| formula | space group | system | theory | remark | result |
|---|---|---|---|---|---|
| clean (-111) face of HfO2 in the monoclinic phase | - | surface Hf atom (bonded to 6 O, and to F of the adsorbate; 1.1 Å below the adsorbate-free surface's top heavy atom; one of 3 alike) beside reacted TaF5 (split into F4Ta (on Hf and O) and F (on Hf)), at a coverage of 0.76/nm² | r2SCAN on r2SCAN+rVV10 geometries | other products may be lower | Bader charge of Hf (ground state) 2.65 e; Bader charge of Hf (with the core hole, counting its charge) 2.80 e; range of the initial-state Hf 4f7/2 shifts over the like atoms (highest less lowest) 0.17 eV |
| initially bare InP(110), after adsorbing 16.3 F per nm² | - | removal of one surface atom as PF3(g), 1.47 nm² cell | RPBE//r2SCAN+rVV10 | not checked against measurements; a rebuilt layer, which a real surface needn't reach; an upper bound | removal energy (at the easiest site found, with any ligands taken from the surface) 0.40 eV |
| β-Si3N4(0001) with 6.0 × 10^14 cm⁻² NH2 and 6.0 × 10^14 cm⁻² NH | - | etch step (*N)2(*NH)Si(NH2) + HCl(g) + H2O(g) → (*N)2(*NH)SiCl + H2O(g) + NH3(g) (HCl replacing NH2, with H2O as the proton's relay), surface unit cell of 1.50 nm² | HSE06-D3(BJ)//r2SCAN+rVV10 | r2SCAN+rVV10 missed its lab check on barriers; a higher saddle may lie on the way; the saddle covers only a later part of the step; the saddle covers only part of the step | reverse barrier (from the adsorbed products) 1.65 eV |
| (210) facet of antipolar orthorhombic ZrO2 (Pbca) | - | long axis a, water at μ = -1.5 eV w.r.t. the isolated H2O energy at 0 K, minimum-energy termination found | r2SCAN+rVV10 | this method missed its lab check | surface energy 1.60 J/m² |
| amorphous TeO2 | - | reaction Te-O + HF → Te-F + H-O of one molecule with one Te-O bond, at one 1.91 Å bond picked as typical, with the attacked Te bonded to 3 O, and the leaving O to 2 Te at an angle of 131° to the bond | r2SCAN+rVV10 | this method missed its lab check on reaction energies; a learned potential made the glass; the molecule splits at another bond first; the attacked bond doesn't fully break | reaction energy (from the free gas and the empty glass, negative if favourable) -0.25 eV |
| ethylenediamine-assisted reaction Si(OSiH3)3-OH + H2O (aq, Si-O cleavage, SiO2 cluster model) | - | 3 additional explicit H₂O, etchant at 1 mol L⁻¹, associative reaction path | ωB97M-V/SMD//B3LYP-D4 | this method missed its lab check | Gibbs energy of the fourth transition state relative to the separated reactants (Si-O breaks and H transfer, 25 °C) 45.7 kJ/mol; Gibbs energy of the product complex relative to the separated reactants (25 °C) 3.9 kJ/mol |
| diamond(100)-(2×1):F, one F on each dimer atom | - | etch step H(g) → H (on its neighbour C), with the surface's C-C parted (the first reaction of H• near the C-C back bond of (*C)2(*CF)CF), surface unit cell of 1.01 nm² | r2SCAN+rVV10 | - | C-H distance at the transition state (a bond that the reaction forms) 1.42 Å; lower bound on the transition state's imaginary frequency 1021 cm-1 |
| Al7 In1 N8 | Cm, no. 8 | P replacing Al, chemically ordered alloy, host site 2a with 4-fold N coordination, d_avg = 1.91 Å, μ_P = -1.29 eV and μ_Al = -3.06 eV vs. the elements | r2SCAN with HSE06 band edges | not checked against measurements | formation energy with Fermi level at valence band top (charge -1) 8.18 eV; formation energy with Fermi level at valence band top (charge -2) 12.47 eV |